Calculated properties

With DFT (PBEsol), we obtain for MnPt₅Sb (space group P4/mmm) (cell parameters taken from MnCu₅Sb) a DOS near E_F (about ±0.2 eV) of 0.585 states/eV per atom, a spin polarization around the Fermi energy of 2.94 %, a largest local spin magnetic moment μ_spin of 3.388 Bohr magnetons and a μ_orb of the most magnetic element of 0.057 Bohr magnetons.
With DFT (LDA), we obtain for Pt₅Pd (space group P4/mmm) a DOS near E_F (about ±0.2 eV) of 1.779 states/eV per atom.
With DFT (r2SCAN), we obtain for BaCaMnCoO₅ (space group I4/mmm) (uniaxial strain ε = +2% along [001]) a cell parameter a of 5.468 Å, a unit cell dimension c of 15.07 Å, a volumetric mass density of 5.473 g/cm³, a mean nearest-neighbor separation of 2.073 Å, a d_min(O–first shell) of 1.910 Å and a d_max from O to its first coordination shell of 1.996 Å.
With rVV10, we obtain for C26H12Se8 (space group P-1) an effective mass of electrons of 3.61 mₑ.
Calculations on YCoZn4 (space group F-43m) with WC yield a formation energy per atom of -0.21 eV/atom.
Calculations on NiVO4 (space group P2/c) (-0.75% uniaxial strain along [010]) with DFT (r2SCAN) yield a total magnetic moment per atom of 0.17 Bohr magnetons per atom.
With PET-OMAD-S (machine-learned potential), we obtain for Zn₇STe₆ (space group R3̄m) an elastic constant C44 of 35.64 GPa, a Poisson's ratio from the Hill-averaged bulk and shear moduli of 0.322, a polycrystalline P-wave velocity of 3.774 km/s, a S-wave velocity of the polycrystalline material of 1.935 km/s and a θ_D from the mean sound velocity of 231.6 K.
With PBEsol+DMFT, we obtain for Nb5CrN6 (space group C2/m) (remark: not the ground state) a calculated energy band gap of 0.00 eV.
Calculations on Pd₆AuCu₂Sn₃ (space group Pmmm) (-2.25% (010) biaxial strain, out-of-plane dimension fixed) with DFT (r2SCAN) yield a mean nearest-neighbor separation of 2.710 Å, a d_min(Cu–first shell) of 2.688 Å and a d_max from Cu to its first coordination shell of 2.805 Å.
With r2SCAN+rVV10, we obtain for NbMoTe₄ (space group Amm2) a cell volume per atom of 26.5 Å3/atom.
Calculations on GaAl2P3 (space group P3m1) (+1.6% uniaxial strain along [0001]) with GFN1-xTB (tight binding) yield a cell volume per atom of 22.0 Å3/atom.
Calculations on ZrRuCo₄ (space group F4̄3m) (biaxial ε_∥ = -2%, (001) plane) with SevenNet-0 (machine-learned potential) yield a cell volume per atom of 12.6 Å3/atom.